monoclinic ZrO2 [P21/c], C on O's site next to Hf on Zr's site, charge -1, spin 1/2, on the O site with 4 Zr at a mean 2.21 Å, about C1 symmetry, nucleus: O with 2 Zr at 2.05 to 2.06 Å and 1 Hf at 2.16 Å, 2.95 Å from the atom with the most spin
functional: hybrid DFT (HSE06)
remark: this charge is never the stable one
¹⁷O HFC principal value Aii (lowest in magnitude): -3.39 MHz
¹⁷O principal hyperfine coupling constant (middle by magnitude): -3.48 MHz
¹⁷O principal hyperfine coupling constant (largest in magnitude): -13.6 MHz
core-polarization contribution to the ¹⁷O isotropic hyperfine coupling constant: 2.61 MHz

B1 MgO, Li dopant on a Mg site (Li(Mg)), charge 0, spin 1/2, about C4v symmetry, nucleus: O with 6 Mg at 2.08 to 2.14 Å, 2.94 Å from the atom with the most spin, mean of 4 alike
functional: hybrid DFT (HSE06)
remark: HSE06, which gave the structure, may spread the hole too far
¹⁷O HFC principal value Aii (lowest in magnitude): 3.89 MHz
¹⁷O principal hyperfine coupling constant (middle by magnitude): 3.92 MHz
¹⁷O principal hyperfine coupling constant (largest in magnitude): -14.3 MHz
core-polarization contribution to the ¹⁷O isotropic hyperfine coupling constant: 4.96 MHz

α-Al₂O₃ [R3̄c], Y-Y pair (Y(Al)–Y(Al)), charge +2, spin 1, about C1 symmetry, nucleus: O with 3 Al at 1.87 to 2.02 Å, with the most spin
functional: hybrid DFT (HSE06)
¹⁷O HFC principal value Aii (lowest in magnitude): 32.1 MHz
¹⁷O principal hyperfine coupling constant (middle by magnitude): 32.2 MHz
¹⁷O principal hyperfine coupling constant (largest in magnitude): -132 MHz
core-polarization contribution to the ¹⁷O isotropic hyperfine coupling constant: 46.1 MHz

monoclinic HfO2 [P21/c], vanadium (V, which isn't a vacancy) on Hf's site, charge -1, spin 1, about C1 symmetry, nucleus: O with 2 Hf at 2.02 to 2.08 Å and 1 V at 2.05 Å, 2.05 Å from the atom with the most spin
functional: hybrid DFT (HSE06)
¹⁷O HFC principal value Aii (lowest in magnitude): 0.78 MHz
¹⁷O principal hyperfine coupling constant (middle by magnitude): 3.74 MHz
¹⁷O principal hyperfine coupling constant (largest in magnitude): 6.35 MHz
core-polarization contribution to the ¹⁷O isotropic hyperfine coupling constant: 0.54 MHz

HfZrO₄ [Pc], Al-H pair (Al(Hf)–Hᵢ), polar orthorhombic phase, Hf and Zr in alternate (001) planes, charge +1, spin 1/2, about C1 symmetry, nucleus: O with 1 Hf at 2.13 Å, 1 Al at 2.14 Å and 1 Zr at 2.28 Å, with the most spin
functional: hybrid DFT (HSE06)
remark: a lower, rearranged state exists
¹⁷O HFC principal value Aii (lowest in magnitude): 74.4 MHz
¹⁷O principal hyperfine coupling constant (middle by magnitude): 75.8 MHz
¹⁷O principal hyperfine coupling constant (largest in magnitude): -295 MHz
core-polarization contribution to the ¹⁷O isotropic hyperfine coupling constant: 105 MHz

ZrSiO4 [I41/amd], N on O's site next to N on O's site, charge +1, spin 1/2, about C1 symmetry, nucleus: O with 1 Si at 1.62 Å and 2 Zr at 2.09 to 2.42 Å, 2.64 Å from the atom with the most spin
functional: hybrid DFT (HSE06)
remark: a lower, rearranged state exists
¹⁷O HFC principal value Aii (lowest in magnitude): 5.40 MHz
¹⁷O principal hyperfine coupling constant (middle by magnitude): 5.57 MHz
¹⁷O principal hyperfine coupling constant (largest in magnitude): -9.02 MHz
core-polarization contribution to the ¹⁷O isotropic hyperfine coupling constant: 3.62 MHz

InGaZnO₄ [P2/m], W-vacancy pair (W(In)–v(In)), Ga and Zn ordered in rows, charge -1, spin 1/2, on the In site with 6 O at a mean 2.19 Å and the In site with 6 O at a mean 2.19 Å, about C1 symmetry, nucleus: O with 1 W at 2.03 Å, 1 Zn at 2.03 Å and 2 In at 2.21 to 2.27 Å, 2.03 Å from the atom with the most spin
functional: hybrid DFT (HSE06)
remark: sensitive to the k-mesh
¹⁷O HFC principal value Aii (lowest in magnitude): 3.97 MHz
¹⁷O principal hyperfine coupling constant (middle by magnitude): 5.49 MHz
¹⁷O principal hyperfine coupling constant (largest in magnitude): -13.2 MHz
core-polarization contribution to the ¹⁷O isotropic hyperfine coupling constant: 2.79 MHz

alpha-quartz SiO₂ [P3₂21], Pb dopant on a Si site (Pb(Si)), charge -1, spin 1/2, about C1 symmetry, nucleus: O with 1 Si at 1.57 Å and 1 Pb at 2.11 Å, 2.11 Å from the atom with the most spin
functional: hybrid DFT (HSE06)
¹⁷O HFC principal value Aii (lowest in magnitude): -56.5 MHz
¹⁷O principal hyperfine coupling constant (middle by magnitude): -56.7 MHz
¹⁷O principal hyperfine coupling constant (largest in magnitude): -86.1 MHz
core-polarization contribution to the ¹⁷O isotropic hyperfine coupling constant: 6.85 MHz